First-principles data

| formula | symmetry | system | theory | remark | result | lab value |
|---|---|---|---|---|---|---|
| PtSeTe(11-20) slab | P3m1 | 7.8 Å film | PBEsol | - | surface energy 1.00 J/m2 | - |
| SiP2 | Pbam | neutral Si vacancy (site 2 of 2), 48-atom cell, P-rich | SevenNet-0+D3(BJ) (machine-learned potential) | - | formation energy 0.90 eV | - |
| MoTiSi4 | P2/c | - | PET-OMat-S (machine-learned potential) | - | volume 13.8 Å³/atom | - |
| LaYTaNbO8 | P2 | - | SevenNet-l3i5 (machine-learned potential) | - | bulk modulus 130 GPa | - |
| Sn2Hf2S3Se5 | Pm | - | r2SCAN+D3(BJ) | - | volume 24.8 Å³/atom | - |
| AlGa3As2Sb2(11-20) slab | P3m1 | 8.4 Å film | PBE | - | mean distance to the nearest neighbour 2.515 Å; distance between the film's outermost nuclei 7.218 Å; shortest distance between two atoms 2.442 Å | - |
| Ca12N4AsP3 | Pm | - | PBE | - | formation energy -1.06 eV/atom | - |
| AlGaPSb(11-20) slab | R3m | 6.3 Å film | LDA | - | ionization potential 5.11 eV | - |
| TaNbAsP | Imm2 | - | PET-MAD-S 1.6 (machine-learned potential) | without LO-TO splitting | highest zone-center phonon 356 cm-1 | - |
| α-tin | Fd-3m | - | PBEsol | - | lattice constant a 6.541 Å; density 5.635 g/cm³; mean distance to the nearest neighbour 2.832 Å; mean distance from Sn to its 4 nearest neighbours 2.832 Å | a = 6.489 Å (alpha), density 5.75 g/cm³ (gray tin) |
| Pd2CuRh3 | P-62m | - | PBE | - | magnetic moment 0.34 μB/atom | - |
| PtPdGeSi | Pmn21 | (100) surface, 7.2 Å film | PBE | - | density of states within about 0.2 eV of the Fermi level 0.447 states/eV per atom | - |
| In3Ag2Au3Pd4(010) slab | Imm2 | 18.9 Å film | vdW-DF-cx | - | density of states within about 0.2 eV of the Fermi level 0.375 states/eV per atom | - |
| cubic lanthanum oxyfluoride | F-43m | - | PBE | - | lattice constant a 5.764 Å; density 6.031 g/cm³; mean distance to the nearest neighbour 2.496 Å; shortest distance between two atoms 2.496 Å | LaOF (CaF2 type, Fm-3m): density 6 g/cm³ (X-ray density from lattice constants, X-ray diffraction) |
| InGa2AsSb2(11-20) slab | P3m1 | 8.6 Å film | PBEsol | - | ionization potential 4.67 eV | - |
| AgBa2Si3 | Fddd | As(Si) (site 2 of 2), 1 in 12 | PBE | - | computed gap between filled and empty levels 0.000 eV | - |